crystal & space group & method & ΔEf [eV atom⁻¹] \\
\hline
tetragonal Mg2Pt9Ga & P4/mmm & r²SCAN & -0.57 \\
tetragonal Mg4Ni3Cu & P4/mmm & r²SCAN & -0.07 \\
monoclinic BaPb2MnCl8 & P2/m & r²SCAN+U+rVV10 & -1.75 \\
tetragonal MgCo2RuC & P4/mmm & r²SCAN & 0.03 \\
tetragonal Ti5Pd3 & P4/mmm & r²SCAN & -0.46 \\
orthorhombic Pt2TiAl & Pmmm & r²SCAN & -1.04 \\
monoclinic AuSn3P & P21/m & r²SCAN+rVV10 & 0.00 \\
orthorhombic Zr3Cu9Al2 & Immm & r²SCAN & -0.20 \\
orthorhombic Zr5FePt2 & Pbam & r²SCAN & -0.58 \\
tetragonal Ba4GeAs4 & P42/nmc & r²SCAN+rVV10 & -1.18 \\
orthorhombic NiMo2Re2S8 & Imm2 & r²SCAN & -0.75 \\
triclinic AcHgH2F8 & P-1 & r²SCAN & -2.43 \\